TiCu2 (space group Cmcm)
functional: r2SCAN
enthalpy of formation: -0.1 eV/atom

Rh2NbAl (space group Fm-3m)
functional: r2SCAN
enthalpy of formation: -0.7 eV/atom

ZnInAsTe (space group R3m)
functional: HSE06+D3
enthalpy of formation: -0.4 eV/atom

SrPtIn (space group Pnma)
functional: r2SCAN
enthalpy of formation: -0.9 eV/atom